Calculated properties

[ωB97M-V/SMD//B3LYP-D4 with no outer waters] aqueous-phase ligand exchange [Zn(HO2)(H2O)5]⁺ + HO2⁻ → [Zn(HO2)2(H2O)3] + 2 H2O, ligand, in any protonation state: peroxide (remark: this method missed its lab check; the method's mean absolute error on like measurements is 8.1 log units): log K for binding at 25 °C = 9.5, ΔrG° at 25 °C = -54.0 kJ mol⁻¹
[r2SCAN+rVV10] gadolinium-doped wurtzite AlN (41.7% of cation sites), zero stress, one Al28Gd20N48 SQS supercell, coherent switching path through the planar layered-hexagonal structure (remark: this method missed its lab check; real films switch at far lower fields): intrinsic coercive field for forward switching, from the steepest slope of the energy path = 20.0 MV/cm, theoretical intrinsic coercivity from the steepest slope of the polarization-reversal path, backward = 22.6 MV/cm
[ωB97M-V/C-PCM//B3LYP-D4 with no outer waters] reaction of [TaO(OH)3(H2O)2] with C4H6O5 in water to give [Ta(C4H4O5)(OH)3(H2O)] and 2 H2O, ligand, in any protonation state: L-malate (remark: not checked against measurements, and ωB97M-V/SMD's mean absolute error on binding constants is 8.1 log units): decadic logarithm of Keq at 25 °C = 12.5
[optB88-vdW//r2SCAN+rVV10] Si(100)-(2×1) with two H per dimer, one on each dimer atom, tricarbonyl(cycloheptatriene)molybdenum adsorbed, 1.18 nm² supercell (remark: not checked against measurements): energy change on adsorption of the intact molecule (negative if bound) = -0.71 eV